Simulation summary

Crystal; Space group; System; Theory; Remark; Electron affinity [eV]
CdMnTe2; P3m1; (11-20) surface, 9.0 Å film; DFT (PBE); not the ground state; 4.25